| Crystal | Space group | System | Functional | γ$_{surf}$ [J m⁻²] |
|---|---|---|---|---|
| Ga$_{4}$Ca (112) | I4/mmm | Ga termination above CaGa$_{2}$ | DFT (r2SCAN) | 0.61 |
| CuLa$_{4}$LiO$_{8}$ (010) | Cmmm | O termination above O and 2 La | DFT (r2SCAN) | 1.14 |
| WGaSr$_{2}$O$_{6}$ (10$\bar{2}$) | P2$_{1}$/c | a half-occupied layer of Ga termination above O | r²SCAN+U | 0.70 |
| Ga$_{2}$Au$_{2}$ZrHf (0001) | P$\bar{6}$m2 | a half-occupied layer of Zr termination above Ga | DFT (r2SCAN) | 1.83 |
| Ru$_{2}$Ca$_{3}$O$_{7}$ (100) | P2/c | O termination above Ca | DFT (r2SCAN) | 0.84 |
| Ba2Ag2NiO2Se2 | I4/mmm | (103) surface, ending in half a plane of OSe2 over BaAg | DFT (r2SCAN) | 0.70 |
| UScCsSe$_{5}$ (010) | Cmcm | 2 Se termination above Cs | r²SCAN+rVV10 | 0.28 |
| SrHfPt | P4/nmm | (102) surface, ending in Pt over Sr and Hf | DFT (r2SCAN) | 1.05 |
| InAsSe3 | Cmc21 | (150) surface, ending in Se over AsSe | r²SCAN+rVV10 | 0.36 |
| Hf3InB | Pm-3m | (111) surface, ending in half a plane of B over Hf3In | DFT (r2SCAN) | 2.33 |
| InGeS$_{3}$ (10$\bar{1}$3) | P$\bar{3}$1m | S termination above S, Ge (out of GeS), S (out of GeS), In, S and S | r²SCAN+rVV10 | 0.32 |
| Sr2P4O12·6H2O | P-1 | (100) surface, ending in OH2 (out of PO3H2) over Sr, O, 2 O, PO2 (out of PO3H2) and H | DFT (r2SCAN) | 0.39 |
| AuBaSeF (201) | Cmme | Ba termination above Se | DFT (r2SCAN) | 0.40 |
| Ca5In2N4 | Cmce | (010) surface, ending in half a plane of Ca over InN | DFT (r2SCAN) | 1.09 |
| FeSi$_{2}$ (110) | Cmce | Si termination above Si and Si | DFT (r2SCAN) | 1.91 |
| NiNaK$_{2}$F$_{6}$ (101) | I4/mmm | a half-occupied layer of Na termination above K | r²SCAN+U | 0.49 |
| tetragonal Heusler CoRh$_{2}$Sb (001) | - | a half-occupied layer of CoSb termination above 2 Rh | DFT (r2SCAN) | 1.83 |
| GaMnCa$_{2}$O$_{5}$ (110) | Ima2 | a half-occupied layer of Mn termination above CaO | DFT (r2SCAN) | 1.47 |
| Bi$_{10}$Te$_{3}$ (10$\bar{1}$1) | R$\bar{3}$m | Te termination above Bi and Bi | r²SCAN+rVV10 | 0.53 |
| cementite-type Co$_{3}$C (010) | - | Co termination above CoC | DFT (r2SCAN) | 2.41 |
| Ga$_{2}$CuTi (111) | P4/mmm | Ga2CuTi termination above Ga2CuTi | DFT (r2SCAN) | 1.67 |
| Sn$_{6}$Ru$_{4}$Y (101) | I$\bar{4}$2m | a half-occupied layer of YSn termination above Sn | DFT (r2SCAN) | 1.54 |
| AgPd$_{4}$Ba$_{2}$Sb$_{3}$ (112) | P$\bar{4}$m2 | PdSb termination above Ba$_{2}$Pd$_{2}$AgSb | DFT (r2SCAN) | 0.70 |
| GeS$_{2}$O$_{6}$ (10$\bar{1}$) | P2$_{1}$/c | O termination above O | DFT (r2SCAN) | 0.81 |